Computed values

La2Sc3 in R-3m; r2SCAN; unscreened plasma energy of free electrons 2.72 eV; least unscreened plasma energy over polarisations 1.83 eV; lowest plasmon 11.40 eV; plasmonic quality −ε1/ε2 at 633 nm 0.44; sunlight absorbed by an opaque piece 33 %; daylight through a 10 nm film 19 %
Y2ScTe4 in C2/m; r2SCAN+rVV10; formation energy -1.6 eV/atom
BaAg2BS4 in I-42m; r2SCAN; field gradient Vzz (B) 0.19 ×10²¹ V/m²; field gradient's asymmetry (B) 0.00; quadrupole coupling size (B) 0.184 MHz; highest NQR line (B) 0.092 MHz; field gradient Vzz (S) -11.8 ×10²¹ V/m²; field gradient's asymmetry (S) 0.13
Pm<sub>2</sub>Hf<sub>2</sub>O<sub>7</sub> pyrochlore; HSE06 (remark: 4f levels left out); computed least direct gap 5.37 eV; computed band gap with spin-orbit coupling 5.28 eV; computed least direct gap with spin-orbit coupling 5.28 eV
Ca<sub>2</sub>Pt<sub>3</sub>ZnSn<sub>4</sub> in P-4m2, tetragonal; r2SCAN; states at Fermi level with spin-orbit coupling 0.43 per eV per atom
CuZnF<sub>6</sub> in R-3, rhombohedral; r2SCAN; width of hyperbolic range 0.00 eV; mean interband ε2 from 800 to 2500 nm 3.1
LiPtF<sub>5</sub> in C2/c, monoclinic; r2SCAN; mean Bader basin volume (Li) 3.1 Å³; mean Bader basin volume (Pt) 12.4 Å³; mean Bader basin volume (F) 15.6 Å³
BaYPt<sub>10</sub> in Pmmm, orthorhombic; r2SCAN; states at the Fermi level 0.65 per eV per atom
Na3Sc2(BO3)3 in R-3c; r2SCAN; mean Bader basin volume (Na) 9.0 Å³; mean Bader basin volume (Sc) 8.4 Å³; mean Bader basin volume (B) 1.7 Å³; mean Bader basin volume (O) 16.9 Å³
Mn<sub>2</sub>Ru in Fd-3m, cubic, 99Ru Mössbauer effect; r2SCAN; isomer shift against Ru metal (Ru) -0.31 mm/s; quadrupole coupling (Ru) -0.11 mm/s; field gradient Vzz (Ru) -1.45 ×10²¹ V/m²; field gradient's asymmetry (Ru) 0.48
SeO<sub>2</sub> (selenious anhydride) in Cc, monoclinic; r2SCAN+rVV10 (remark: elastically unstable); elastic constant (C11) 43.9 GPa; elastic constant (C12) 7.4 GPa; elastic constant (C13) 11.3 GPa; elastic constant (C22) 37.0 GPa; elastic constant (C23) 12.1 GPa; elastic constant (C33) 24.3 GPa
Nb<sub>3</sub>AuC in Cmcm, orthorhombic; r2SCAN; nearest neighbours (Nb–C) 2.16 Å; nearest neighbours (Nb–Au) 2.82 Å